Simulation summary

Zr3NbC4 (R-3m), B substituting for C (next to 6 Zr), 1 in 16 / r²SCAN / density of states within about 0.4 eV of the Fermi energy: 0.235 states/eV per atom
YAuSn (P63mc), neutral Y-on-Au antisite, 36-atom cell / WC / density of states within about 0.4 eV of the Fermi energy: 0.311 states/eV per atom
B27 TiSi, neutral C in an interstitial position (C$_\text{i}$), supercell size: 32 atoms / GGA-PBEsol / density of states within about 0.4 eV of the Fermi energy: 0.437 states/eV per atom
TaNbAl6 (Cmmm), neutral Al vacancy (site 1 of 3), under -0.75% of biaxial strain in the (010) plane ({001} on the underlying tetragonal axes), 32-atom cell / r2SCAN+SOC / density of states within about 0.4 eV of the Fermi energy: 0.274 states/eV per atom
layered perovskite VSr$_2$O$_4$, Fe atom occupying a vanadium lattice site (Fe$_\text{V}$), sublattice concentration 1/5 / r²SCAN / density of states within about 0.4 eV of the Fermi energy: 0.192 states/eV per atom / spin polarization around the Fermi energy: 76.69 % / net spin magnetic moment per cell: 7.737 Bohr magnetons / largest atomic spin magnetic moment: 3.828 Bohr magnetons
NbWTe4 (P-6m2), neutral W-on-Te antisite (next to 3 W), 24-atom cell / LDA / density of states within about 0.4 eV of the Fermi energy: 0.597 states/eV per atom
W3Ti5Si6Ge2 (Pmm2) / GGA-PBEsol / density of states within about 0.4 eV of the Fermi energy: 0.493 states/eV per atom
NbMoS$_2$Se$_2$ (P$\bar{6}$m2), neutral Se-on-S antisite defect (Se$_\text{S}$), supercell size: 24 atoms / PBE+D3(BJ) / density of states within about 0.4 eV of the Fermi energy: 0.395 states/eV per atom
Si5C3 (P1), neutral C-on-Si antisite (next to 3 C), 32-atom cell / LDA / density of states within about 0.4 eV of the Fermi energy: 0.114 states/eV per atom
monteponite (CdO), neutral missing Cd atom (v$_\text{Cd}$), supercell size: 32 atoms / r²SCAN (remark: doubtful) / density of states within about 0.4 eV of the Fermi energy: 0.326 states/eV per atom
Co2Pd (P-3m1), Ga substituting for Co, 1 in 18 / LDA / density of states within about 0.4 eV of the Fermi energy: 1.077 states/eV per atom / spin polarization around the Fermi energy: -46.19 % / net spin magnetic moment per cell: 29.28 Bohr magnetons / largest atomic spin magnetic moment: 1.654 Bohr magnetons
NiCo$_3$Si$_4$ (R3), Al atom occupying a Si lattice site (Al$_\text{Si}$) (next to 6 Co, 1 Ni and 6 Si), Al doping level: 6.25% / GGA-PBEsol / density of states within about 0.4 eV of the Fermi energy: 0.326 states/eV per atom
Ti$_4$CN$_3$ (Pmmm) / PW91 / density of states within about 0.4 eV of the Fermi energy: 0.357 states/eV per atom
CuAl (P-6m2), Pb substituting for Cu, 1 in 18 / PW91 / density of states within about 0.4 eV of the Fermi energy: 0.318 states/eV per atom
NbTa$_5$ (P2/m) / GGA-PBEsol / density of states within about 0.4 eV of the Fermi energy: 1.268 states/eV per atom
Zr$_2$Hf$_2$C$_3$N (R$\bar{3}$m), neutral missing Hf atom (v$_\text{Hf}$), supercell size: 32 atoms / GGA-PBEsol / density of states within about 0.4 eV of the Fermi energy: 0.209 states/eV per atom
La$_3$Si$_2$ (P4/mbm), Bi atom occupying a Si lattice site (Bi$_\text{Si}$), sublattice concentration 1/12 / LDA / density of states within about 0.4 eV of the Fermi energy: 0.941 states/eV per atom
AlB2-type HfB$_2$, neutral H in an interstitial position (H$_\text{i}$), supercell size: 24 atoms / GGA-PBE / density of states within about 0.4 eV of the Fermi energy: 0.126 states/eV per atom
Ru$_3$LaB$_2$ (P6/mmm), Y atom occupying a La lattice site (Y$_\text{La}$), Y doping level: 25% / LDA / density of states within about 0.4 eV of the Fermi energy: 0.724 states/eV per atom
ZrCo6Ge6 (P-31m), Bi substituting for Ge (site 3 of 3), 1 in 18 / GGA-PBE / density of states within about 0.4 eV of the Fermi energy: 0.771 states/eV per atom
PtRu (P4/mmm), ε$_{biaxial}$ = -1.6%, strain plane (001) / r²SCAN / density of states within about 0.4 eV of the Fermi energy: 1.255 states/eV per atom
NiCo$_3$Ta$_8$ (P422) / GGA-PBE / density of states within about 0.4 eV of the Fermi energy: 0.930 states/eV per atom / enthalpy of mixing ΔH$_{mix}$ from the I4/mcm end members Ta$_2$Co and Ta$_2$Ni: -4.093 meV per atom
rock-salt LuSe (Fm$\bar{3}$m), Y atom occupying a Lu lattice site (Y$_\text{Lu}$), sublattice concentration 1/16 / GGA-PBEsol / density of states within about 0.4 eV of the Fermi energy: 0.496 states/eV per atom
alpha-Sn, As on a lattice site (As$_\text{Sn}$), sublattice concentration 1/32 / LAK (remark: doubtful) / density of states within about 0.4 eV of the Fermi energy: 0.114 states/eV per atom
ordered Hf$_{0.6}$Zr$_{0.4}$N (Immm) / GGA-PBEsol / density of states within about 0.4 eV of the Fermi energy: 0.305 states/eV per atom
TaZnNa$_2$O$_4$ (P$\bar{6}$m2), neutral Na-on-Zn antisite defect (Na$_\text{Zn}$), supercell size: 32 atoms / GGA-PBEsol / density of states within about 0.4 eV of the Fermi energy: 0.102 states/eV per atom
Nb2MoN3 (P-6m2), neutral N vacancy (next to 3 Mo and 3 Nb), 24-atom cell / GGA-PBEsol (remark: doubtful) / density of states within about 0.4 eV of the Fermi energy: 0.327 states/eV per atom
NiCoHfSi$_2$ (I$\bar{4}$m2) / GGA-PBE / density of states within about 0.4 eV of the Fermi energy: 0.602 states/eV per atom / spin polarization around the Fermi energy: -0.23 % / largest atomic spin magnetic moment: 0.529 Bohr magnetons
Ga$_2$InP$_2$Sb (P3m1), Mg atom occupying an In lattice site (Mg$_\text{In}$), sublattice concentration 1/4 / vdW-DF-C09 / density of states within about 0.4 eV of the Fermi energy: 0.125 states/eV per atom
WTiGe2 (Pmm2), Ga substituting for Ge (next to 6 Ge, 2 Ti and 4 W), 6.25% Ga / r²SCAN / density of states within about 0.4 eV of the Fermi energy: 0.420 states/eV per atom
Mo$_2$Ta$_2$CN$_3$ (P3m1), neutral missing Mo atom (v$_\text{Mo}$) (site 1 of 2), supercell size: 32 atoms / GGA-PBEsol / density of states within about 0.4 eV of the Fermi energy: 0.404 states/eV per atom
In$_5$Hf$_6$ (P6$_3$/mmc) / r²SCAN / density of states within about 0.4 eV of the Fermi energy: 0.844 states/eV per atom